Calculations on gallium interstitial migration in Ti2AlC (P6_3/mmc, #194) with RPBE on r2SCAN geometries (remark: not checked against measurements) yield a barrier to migration parallel to the (001) plane of 0.09 eV, an upper limit on the migration energy for diffusion in all three dimensions of 6.96 eV and a solution energy at the highest saddle point, relative to bulk Ga of 0.53 eV.
With r²SCAN, we obtain for diffusion of the pair of substitutional Cl and a vacancy on Si sites along the coincidence interface of tetragonal MoSi2(110) with β-Si3N4(0001) (3:1 supercell match, relative rotation 29.9°, with the strain (3.1% and 2.8%) applied to Si3N4) (remark: this method missed its lab check; an idealized interface) a migration barrier along [-111] of 3.34 eV, an E_m (in-plane, ⊥ [-111]) of 3.34 eV, a lowest-direction migration energy relative to bulk of 1.82 eV and a migration barrier in the easiest direction minus the bulk's, plus the segregation energy of -0.61 eV.
With PBEsol on r2SCAN geometries, we obtain for Co migration by the vacancy mechanism in Ni2Si (Pnma) (on Ni's site, paired with a vacancy of Ni, axes b < a < c) (remark: not checked against measurements; activation energies built on it missed their lab check) a migration energy along [010] of 1.38 eV, an upper bound on E_m for in-plane migration in (100) of 1.73 eV, an upper limit on the migration energy for diffusion in all three dimensions of 2.02 eV and a highest saddle-point energy for solute jumps, relative to the most stable solute–vacancy pair of 1.38 eV.
Calculations on diffusion of the O self-interstitial along the (-101) twin boundary in monoclinic HfO2 (charge -2) with HSE (remark: the same calculation in r2SCAN missed its lab check; no finite-size charge correction) yield a migration barrier along [-10-1] of 1.12 eV.
With PBEsol on r2SCAN geometries, we obtain for vacancy-assisted rhenium migration in RhAl (rhodium aluminide) (Pm-3m, #221) (Al-site substitutional–vacancy pair, vacancy also on the Al site) (remark: not checked against measurements; activation energies built on it missed their lab check) a barrier to long-range 3D migration of 3.43 eV and a highest saddle-point energy for solute jumps, relative to the most stable solute–vacancy pair of 3.43 eV.
With r²SCAN, we obtain for vacancy-assisted zinc migration in HfC (hafnium monocarbide) (Fm-3m, #225) (C-site substitutional–vacancy pair, vacancy also on the C site) (remark: not checked against measurements; activation energies built on it missed their lab check) a barrier to long-range 3D migration of 3.80 eV and a highest saddle-point energy for solute jumps, relative to the most stable solute–vacancy pair of 1.90 eV.
Calculations on vacancy-assisted iron migration in TiC (titanium monocarbide) (Fm-3m, #225) (C-site substitutional–vacancy pair, vacancy also on the C site) with PBEsol on r2SCAN geometries (remark: not checked against measurements; a lower path may be missing; activation energies built on it missed their lab check) yield a barrier to long-range 3D migration of 1.90 eV and a highest saddle-point energy for solute jumps, relative to the most stable solute–vacancy pair of 1.90 eV.
Calculations on diffusion of the interstitial O along the coincidence interface of Al3Sc(111) with two sheets of graphene (matched at 3:16 surface cells, rotated by 30°, graphene strained by 1.8% and 1.8%) with r2SCAN+rVV10 (remark: the same calculation in r2SCAN missed its lab check; an idealized interface) yield a migration barrier along [10-1] of 1.13 eV, a migration barrier along [-12-1] of 1.13 eV, a lowest-direction migration energy relative to bulk of 0.55 eV and a migration barrier in the easiest direction minus the bulk's, plus the segregation energy of -1.08 eV.
With optB86b-vdW on r2SCAN geometries, we obtain for vacancy-assisted tantalum migration in Nb2N (diniobium nitride) (P-31m, #162) (Nb-site substitutional–vacancy pair, vacancy also on the Nb site) (remark: not checked against measurements; activation energies built on it missed their lab check) a barrier to migration parallel to the (001) plane of 3.38 eV, an upper limit on the migration energy for diffusion in all three dimensions of 4.04 eV and a highest saddle-point energy for solute jumps, relative to the most stable solute–vacancy pair of 3.38 eV.
Calculations on Ru migration by the vacancy mechanism in Ag (Fm-3m) (on Ag's site, paired with a vacancy of Ag) with optB86b-vdW on r2SCAN geometries (remark: not checked against measurements) yield a barrier to long-range 3D migration of 1.31 eV, a highest saddle-point energy for solute jumps, relative to the most stable solute–vacancy pair of 1.31 eV and a solute–vacancy binding enthalpy at 0 K (positive when the pair is bound) of 0.04 eV.
With RPBE, we obtain for diffusion of the interstitial O along the coincidence interface of Al-terminated θ-CuAl2(001) with N-terminated WC-type TaN(0001) (3:15 supercell match, relative rotation 15°, with the strain (0.1% and -3.7%) applied to TaN) (remark: the same calculation in r2SCAN missed its lab check; an idealized interface) a migration barrier along [010] of 1.92 eV, a migration barrier along [-100] of 1.92 eV, a lowest-direction migration energy relative to bulk of 0.85 eV and a migration barrier in the easiest direction minus the bulk's, plus the segregation energy of 0.08 eV.
With r²SCAN, we obtain for vacancy-assisted osmium migration in NiSi (nickel monosilicide) (Pnma, #62) (Ni-substitutional, in a pair with V_Ni, axes chosen so that c > a > b) (remark: not checked against measurements; activation energies built on it missed their lab check) a migration energy along [100] of 3.19 eV, an upper limit on the migration energy for diffusion in all three dimensions of 3.35 eV and a highest saddle-point energy for solute jumps, relative to the most stable solute–vacancy pair of 3.19 eV.
Calculations on palladium interstitial migration in tetragonal germania (path: the lowest for long-range travel along one line, charge 0) with GGA-PBEsol (remark: not checked against measurements) yield a diffusion barrier of 0.11 eV.
With r²SCAN, we obtain for the Zr adatom on ZrSi2(130) (C49 structure, Si-terminated) (bulk-truncated surface, most stable termination) (remark: this method missed its lab check on pure metals' adatoms; its lowest form is Si vacancy plus Si adatom plus Zr adatom; a lower path may exist; may depend on the cell's size; uses lower magnetic states in which it wasn't relaxed; this ideal face wouldn't be stable in equilibrium) a migration barrier along [001] of 1.05 eV, an activation energy Q for [001] diffusion, formation plus migration, at exact stoichiometry and 300 °C of 2.73 eV, an E_TS − E(unreconstructed defect) for migration along [001] of 0.81 eV, an E_m (⊥ [001]) of 2.74 eV, a total activation energy of diffusion (E_form + E_mig), direction perpendicular to [001], stoichiometric crystal at 300 °C of 4.41 eV and a migration energy perpendicular to [001] referenced to the lowest metastable state on the path of 2.21 eV.
Calculations on Si migration by the vacancy mechanism in Ru2Al3 (I4/mmm) (starting from Si on Ru's site and a vacancy of Ru, whose lowest pair has Si moved to Al's site) with r²SCAN (remark: not checked against measurements; an upper bound; activation energies built on it missed their lab check) yield a barrier to migration parallel to the (001) plane of 3.21 eV and a highest saddle-point energy for solute jumps, relative to the most stable solute–vacancy pair of 2.94 eV.
Calculations on diffusion of the N self-interstitial along the Σ13 (31-40) twin boundary in WC-type TaN with GGA-PBEsol (remark: not checked against measurements) yield a migration barrier along [0001] of 1.84 eV, a migration barrier along [5-720] of 6.76 eV, a lowest-direction migration energy relative to bulk of -0.38 eV and a migration barrier in the easiest direction minus the bulk's, plus the segregation energy of -5.54 eV.